Computed values

## ZnMgNBr (Pnma)
DFT (r2SCAN) results
density: 4.04 g/cm³
energy above competing phases: -34 meV/atom
cohesive energy: 3.23 eV/atom

## CuBaO2Br (Cmcm)
r2SCANh results
formation energy: -1.81 eV/atom

## Ni3MnCl8 (P2/m)
r2SCAN+U results
density: 3.25 g/cm³
energy above competing phases: 8 meV/atom

## LaMgIrSi2 (P4/nmm)
DFT (PBE) results
density: 7.07 g/cm³
cohesive energy: 5.20 eV/atom
states at Fermi level: 0.22 per eV per atom

## Zn2RhMn (Fm-3m)
DFT (r2SCAN) results
formation energy: -0.37 eV/atom

## CrNa2O3 (Cmc21)
r2SCAN+U results
remark: the magnetic order is undecided
largest atomic moment: 1.53 μB
magnetisation: 0.29 T
lead of parallel spins over the best other order: 0.2 meV per magnetic atom

## zinc molybdate (ZnMoO4) (F-43m)
DFT (r2SCAN) results
magnetic moment: 0.00 μB/atom

## LuSc2Te2Br5 (P-1)
r2SCAN+D4 results
density: 4.48 g/cm³
energy above competing phases: 39 meV/atom

## NaF5B (P-1)
DFT (r2SCAN) results
shear modulus: 7.4 GPa
Young's modulus: 20 GPa

## K2CaSnTe4 (I-42m)
r2SCAN+rVV10 results
Debye mean of the sound speeds: 1.49 km/s
highest sound speed in any direction: 3.47 km/s
lowest sound speed in any direction: 1.06 km/s
acoustic impedance of a polycrystal: 11.7 MRayl
least lattice thermal conductivity at 300 K by Cahill's model: 0.27 W/(m K)

## ZrTaOsIr (Cmcm)
DFT (PBE) results
magnetic moment: 0.00 μB/atom

## Cu3Tl4K2Cl10 (Pmm2)
r2SCAN+rVV10 results
formation energy: -1.24 eV/atom